Simulation summary

We ran DFT-r2SCAN on YCuSb (P63/mmc) and found that its density is 6.90 g/cm³, its energy above competing phases is 62 meV/atom, its cohesive energy is 4.39 eV/atom and its states at Fermi level is 0.10 per eV per atom.
We ran r2SCAN+rVV10 on CsNiIr2Te6 (P-31m) and found that its density is 6.26 g/cm³, its energy above competing phases is 79 meV/atom, its cohesive energy is 3.98 eV/atom and its states at Fermi level is 0.30 per eV per atom.
When K2MoO3(SO4) (Cc) is calculated with DFT-r2SCAN, the density is 2.93 g/cm³, the energy above competing phases is 32 meV/atom and the cohesive energy is 4.77 eV/atom.
We ran r2SCAN+U on MgNiP2O7 (C2) and found that its density is 3.66 g/cm³ and its energy above competing phases is 7 meV/atom.
When Ti5Si2Sb2 (Cmce) is calculated with DFT-r2SCAN, the density is 5.69 g/cm³, the cohesive energy is 4.93 eV/atom and the states at Fermi level is 0.634 per eV per atom.
We ran DFT-r2SCAN on Mn2CrMo2O12 (Pbcn) and found that its density is 3.45 g/cm³, its energy above competing phases is 74 meV/atom and its cohesive energy is 5.25 eV/atom.
When TeSe (P1) is calculated with r2SCAN+rVV10, the density is 5.69 g/cm³, the energy above competing phases is 2 meV/atom and the cohesive energy is 2.62 eV/atom.
When In3Se4S (R-3m) is calculated with r2SCAN+rVV10, the density is 5.85 g/cm³, the energy above competing phases is 122 meV/atom, the cohesive energy is 3.26 eV/atom and the states at Fermi level is 0.49 per eV per atom.
When Ag3Ta4O12 (Im-3) is calculated with DFT-r2SCAN, the density is 8.73 g/cm³, the energy above competing phases is 24 meV/atom, the cohesive energy is 6.24 eV/atom and the states at Fermi level is 0.43 per eV per atom.
We ran DFT-PBEsol on Li2Ni2B (P4/mbm) and found that its density is 4.35 g/cm³, its energy above competing phases is 43 meV/atom and its states at Fermi level is 0.22 per eV per atom.
When NbMnCo2 (Imm2) is calculated with DFT-r2SCAN, the density is 8.31 g/cm³, the energy above competing phases is 160 meV/atom, the cohesive energy is 4.83 eV/atom and the states at Fermi level is 0.61 per eV per atom.
We ran r2SCAN+rVV10 on In3Se4 (P-3m1) and found that its density is 6.15 g/cm³, its energy above competing phases is 11 meV/atom, its cohesive energy is 3.34 eV/atom and its states at Fermi level is 0.16 per eV per atom.
We ran DFT-r2SCAN on Hf2N2Te (P-3m1) and found that its density is 10.42 g/cm³, its energy above competing phases is 13 meV/atom, its cohesive energy is 6.58 eV/atom and its states at Fermi level is 0.10 per eV per atom.
We ran DFT-r2SCAN on MnTa3O6 (P6322) and found that its density is 9.45 g/cm³, its energy above competing phases is 121 meV/atom, its cohesive energy is 6.91 eV/atom and its states at Fermi level is 0.20 per eV per atom.
When Tm6AgTe2 (P-62m) is calculated with DFT-PBEsol, the density is 10.09 g/cm³, the energy above competing phases is 8 meV/atom and the states at Fermi level is 1.04 per eV per atom.
When Dion–Jacobson layered perovskite CsBa2Nb3O10 is calculated with DFT-r2SCAN, the density is 5.63 g/cm³, the energy above competing phases is -9 meV/atom and the cohesive energy is 6.33 eV/atom.
We ran DFT-r2SCAN on AuInSe2 (R-3m) and found that its density is 7.07 g/cm³, its energy above competing phases is 54 meV/atom and its cohesive energy is 3.14 eV/atom.
When Li4MgN2 (C2/m) is calculated with DFT-r2SCAN, the density is 1.80 g/cm³, the energy above competing phases is 37 meV/atom and the cohesive energy is 3.06 eV/atom.
When CsBa20O20 (P1) is calculated with r2SCAN+rVV10, the density is 5.94 g/cm³, the energy above competing phases is 39 meV/atom and the cohesive energy is 5.22 eV/atom.
We ran DFT-r2SCAN on Ca8Gd15AuO32 (Cm) and found that its density is 6.09 g/cm³, its energy above competing phases is 133 meV/atom and its cohesive energy is 6.36 eV/atom.
When GeSb6Te2 (P-3m1) is calculated with r2SCAN+D4, the density is 6.67 g/cm³, the energy above competing phases is 65 meV/atom and the states at Fermi level is 0.67 per eV per atom.
When Ni3Pt11 (P2/m) is calculated with DFT-r2SCAN, the density is 18.92 g/cm³, the energy above competing phases is 17 meV/atom, the cohesive energy is 5.53 eV/atom and the states at Fermi level is 0.92 per eV per atom.
We ran DFT-r2SCAN on barium trimolybdate (P21/c) and found that its density is 5.00 g/cm³, its energy above competing phases is 6 meV/atom and its cohesive energy is 5.74 eV/atom.
When Ni3Cr2Te4 (P42/m) is calculated with DFT-r2SCAN, the density is 7.30 g/cm³, the energy above competing phases is 127 meV/atom, the cohesive energy is 3.51 eV/atom and the states at Fermi level is 0.49 per eV per atom.